Calculated properties

Cs2KCrBr6 [Fm-3m], (110) surface, 11.8 Å film; r2SCAN+rVV10 (remark: doubtful: it includes the strain energy of another functional's geometry); γ_surf 0.26 J m-2
BaIn2Y [P4/mmm, #123], (110) face, 11.0 Å thick film; HSE06 (remark: doubtful: it includes the strain energy of another functional's geometry); γ_surf 0.61 J m-2
Al3Ge2Sc2 [C2/m, #12], (100) face, 14.4 Å thick film; LDA (remark: doubtful: it includes the strain energy of another functional's geometry); γ_surf 1.40 J m-2
Rb2Se4Sn2Sr [C2/m, #12], (100) face, 7.9 Å thick film; PET-MAD-S 1.6 (machine-learned potential); γ_surf 0.19 J m-2
NbTi [P4/nmm, #129], (001) face, 19.3 Å thick film; PET-OMAD-S (machine-learned potential); γ_surf 1.61 J m-2
Br6Rb2Re [Fm-3m, #225], (110) face, 11.1 Å thick film; PET-OMat-S (machine-learned potential) (remark: not the ground state); γ_surf 0.06 J m-2
HfIn4Pd5 [P4/mmm, #123], (110) face, 4.7 Å thick film; PET-OMat-S (machine-learned potential); γ_surf 0.85 J m-2
FLuO3Se [P21/m, #11], (100) face, 8.5 Å thick film; r²SCAN; γ_surf 0.52 J m-2
AgCrSrTe3 [P21/m, #11], (010) face, 4.2 Å thick film; r²SCAN; γ_surf 0.37 J m-2
Co2Fe2Ni [I4mm, #107], (100) face, 4.9 Å thick film; r²SCAN; γ_surf 2.53 J m-2
Al2NiPd3Zr2 [P3m1, #156], (11-20) face, 10.5 Å thick film; SOGGA (remark: doubtful: it includes the strain energy of another functional's geometry); γ_surf 2.05 J m-2
Mg2Pd3Sb [P-3m1], (10-10) surface, 3.9 Å film; PBEsol; γ_surf 1.20 J m-2
Cr4Ru [I4/m], (100) surface, 6.4 Å film; PBEsol; γ_surf 3.28 J m-2
CaIrRhSn2 [P4/nmm, #129], (100) face, 6.6 Å thick film; r²SCAN; γ_surf 1.10 J m-2
Ag3La5 [P4/mmm, #123], (110) face, 5.3 Å thick film; vdW-DF2 (remark: doubtful: it includes the strain energy of another functional's geometry); γ_surf 0.80 J m-2
TeO2 [Fdd2], (010) surface, 13.2 Å film; PBEsol; γ_surf 0.52 J m-2
RuCo4Ni [Amm2], (110) surface, 5.3 Å film; CHGNet 0.3.0 (machine-learned potential); γ_surf 1.91 J m-2
AsBaBiCu [P4/nmm, #129], (100) face, 10.9 Å thick film; PBEsol; γ_surf 0.65 J m-2
TiRh5 [Cmmm], (100) surface, 5.7 Å film; PBEsol; γ_surf 2.87 J m-2
NiAu2Zn2 [C2/m], (001) surface, 5.3 Å film; vdW-DF2 (remark: doubtful: it includes the strain energy of another functional's geometry); γ_surf 0.22 J m-2
AgAuMgTi [F-43m, #216], (110) face, 6.8 Å thick film; HSE06 (remark: doubtful: it includes the strain energy of another functional's geometry); γ_surf 1.32 J m-2
PdPt5 [P4/mmm, #123], (110) face, 5.9 Å thick film; HSE06 (remark: doubtful: it includes the strain energy of another functional's geometry); γ_surf 1.93 J m-2
AlIn2Sb3 [Cm, #8], (010) face, 8.6 Å thick film; HSE12s+SOC (remark: doubtful: it includes the strain energy of another functional's geometry); γ_surf 0.40 J m-2
In2PdSn4Sr2 [I4/mmm, #139], (101) face, 5.7 Å thick film; r²SCAN; γ_surf 0.49 J m-2
IrMg2Si2 [P4/mbm, #127], (100) face, 6.2 Å thick film; HSE12s+SOC (remark: doubtful: it includes the strain energy of another functional's geometry); γ_surf 1.63 J m-2
RhRuSnZn [F-43m, #216], (110) face, 6.5 Å thick film; HISS+SOC (remark: doubtful: it includes the strain energy of another functional's geometry); γ_surf 1.88 J m-2
AgCl5K4 [I4, #79], (100) face, 4.8 Å thick film; r2SCAN+D4 (remark: doubtful: it includes the strain energy of another functional's geometry); γ_surf 0.24 J m-2
AsPd2Se [P21/c, #14], (001) face, 5.7 Å thick film; MACE-MPA-0 (machine-learned potential); γ_surf 0.61 J m-2
BaCa3Ge2 [Pmc21, #26], (010) face, 9.0 Å thick film; HSE06; γ_surf 0.64 J m-2
K6O2Se [P-31m, #162], (11-20) face, 10.3 Å thick film; r²SCAN; γ_surf 0.29 J m-2
FeO4S [Pmn21, #31], (100) face, 11.9 Å thick film; GAM (remark: not the ground state; doubtful: it includes the strain energy of another functional's geometry); γ_surf 0.34 J m-2
AsPdRh [P-62m, #189], (10-10) face, 16.7 Å thick film; PBEsol; γ_surf 1.61 J m-2